| Crystal | Symmetry | Case | Functional | Remark | Result |
|---|---|---|---|---|---|
| Au₄Si | - | (110)-oriented film, roughly 8 angstroms thick | optB88-vdW | - | calculated band gap 0.00 eV |
| Al₆Pd₅ | C2/m, No. 12 | substitutional Zn on the Al site (12-fold site), substituted fraction x = 1/30 | PBEsol | - | density of states within about 0.4 eV of the Fermi level 0.324 states/eV per atom |
| AlCoCu(1 0 0) surface | P2₁/m, No. 11 | t_film = 7.7 Å | r²SCAN | - | density of states within about 0.2 eV of the Fermi level 0.486 states/eV per atom; spin polarisation near the Fermi level -27.57 %; largest spin moment on one atom 1.806 μB |
| Ti4Fe2Ir4Pd2ZnGa3 | Fmm2 | - | HISS | - | net moment 0.25 μB per atom |
| TiHg2Cd | P4/mmm | - | r²SCAN | - | lattice constant a 4.402 Å; lattice constant c 4.153 Å |
| IrNiY₂ | Fm-3m, No. 225 | - | r²SCAN | - | lattice constant a 6.791 Å |
| HfMn₂O₈W | Cmmm, No. 65 | substitutional F on the O site (next to 2 Mn and 1 W), substituted fraction x = 1/16 | PBEsol+U | not the ground state | net spin moment of the cell 17 μB; largest spin moment on one atom 4.275 μB |
| GdInIr | P31m, No. 157 | substitutional Ni on the Ir site (next to 6 Gd and 3 In), substituted fraction x = 1/9 | SevenNet-0 (machine-learned potential) | - | substitution energy 0.38 eV |